Computed values

rev-vdW-DF2 predicts that the overall reaction RhH(PF3)4(g) + (1/8)(CH3)3CNH2(g) → Rh(s) + 4PF3(g) + (1/2)CH4(g) + (1/8)NH3(g) (remark: this method missed its lab check, putting depositions too far uphill) has an electronic reaction energy ΔEr of 1.56 eV, a ΔG at 200 °C with each gas at 1 bar of -1.23 eV, a ΔG at 300 °C with each gas at 1 bar of -1.77 eV and a ΔG at 400 °C with each gas at 1 bar of -2.29 eV.